DFT results

Q: What does r²SCAN ΔSCF on r²SCAN+rVV10 geometries give for a Si atom (bonded to O and 3 C) of intact adsorbed SiMe3(OMe) on pristine tungsten (110) substrate (coverage 0.88 × 10¹⁴ cm⁻²) (remark: its lab check passed, but had no case like this; the hole is probably overscreened in this small cell)?
A: The core-level Si 2p3/2 binding energy (from the Fermi level, calibrated to one measured line) is 101.64 eV.

Q: What does HSE06 on r²SCAN geometries give for W migration by the interstitial mechanism in Ti2AlN [P63/mmc] (remark: not checked against measurements; a lower, disordered structure isn't counted; a hybrid on so coarse a k-mesh is unreliable in a metal)?
A: The migration barrier (within the (001) plane) is 0.46 eV.

Task: estimate the r²SCAN-D4//ωB97X-D3(BJ) result for dissociative electron attachment to gas-phase SbHF yielding F⁻ and SbH (remark: not checked against measurements).
Answer: thermochemical threshold energy at 0 K 0.92 eV

Q: What does r²SCAN+rVV10//rev-vdW-DF2 give for the reaction CH3CH2CH2CH2* → CH3CH2CH2CH* + H* on Si-terminated tetragonal WSi2(112) (remark: not checked against measurements)?
A: The reaction energy (each species adsorbed separately) is 0.36 eV.